Calculated properties

| Formula | Space group | Case | Theory | Result |
|---|---|---|---|---|
| zirconium copper telluride Zr2CuTe4 | I4_1/amd, tetragonal | nickel atom occupying a copper lattice site, site fraction 1/4 | DFT (r2SCAN) | density of states within about 0.4 eV of the Fermi level 0.484 states/eV per atom |
| SrRh6GeAs3 | P-6m2, hexagonal | neutral strontium self-interstitial, 33-atom host supercell | hybrid DFT (HSE06) | density of states within about 0.4 eV of the Fermi level 0.335 states/eV per atom |
| molybdenum silicide MoSi | P4/nmm, tetragonal | neutral missing molybdenum atom, 32-atom host supercell | r²SCAN+D3(BJ) | density of states within about 0.4 eV of the Fermi level 0.373 states/eV per atom |
| Ba2AgZn7 intermetallic | P-4m2, tetragonal | cadmium atom occupying a zinc lattice site (site 3 of 5), site fraction 1/28 | DFT (r2SCAN) | density of states within about 0.4 eV of the Fermi level 0.573 states/eV per atom |
| tantalum nickel aluminum germanide Ta2Ni4AlGe5 | I4/mmm, tetragonal | - | DFT-PBEsol | density of states within about 0.4 eV of the Fermi level 0.465 states/eV per atom |
| VRuRhZn intermetallic | F-43m, cubic | - | DFT (LDA) | density of states within about 0.4 eV of the Fermi level 0.510 states/eV per atom |
| tantalum tungsten tin sulfide TaW2SnS8 | P3m1, trigonal | neutral missing tungsten atom (site 1 of 2), 36-atom host supercell | r²SCAN+SOC | density of states within about 0.4 eV of the Fermi level 0.220 states/eV per atom |
| Nb2CoNi3 intermetallic | P6_3/mmc, hexagonal | iron atom occupying a cobalt lattice site, site fraction 1/6 | r²SCAN+rVV10 | density of states within about 0.4 eV of the Fermi level 1.131 states/eV per atom; spin polarisation near the Fermi level -5.53 %; largest spin moment on one atom 2.926 μB |
| calcium palladium nickel arsenide Ca2Pd3NiAs4 | P-4m2, tetragonal | neutral nickel-on-arsenic antisite defect (site 2 of 3), 30-atom host supercell | r²SCAN+rVV10 | density of states within about 0.4 eV of the Fermi level 0.519 states/eV per atom |
| strontium gold phosphide SrAuP | I-4m2, tetragonal | neutral interstitial oxygen, 30-atom host supercell | r²SCAN+D3(BJ)-ATM | density of states within about 0.4 eV of the Fermi level 0.149 states/eV per atom |
| Mg4Au3In | R-3m | Mn substituting for Mg (next to 5 Au, 3 In and 6 Mg), 25% Mn | HISS | density of states within about 0.4 eV of the Fermi level 0.256 states/eV per atom; spin polarisation near the Fermi level -9.24 %; net spin moment of the cell 4.365 μB; largest spin moment on one atom 4.547 μB |
| Ti6PtSn intermetallic | Pm-3, cubic | neutral missing platinum atom, 32-atom host supercell | rev-vdW-DF2 | density of states within about 0.4 eV of the Fermi level 1.278 states/eV per atom |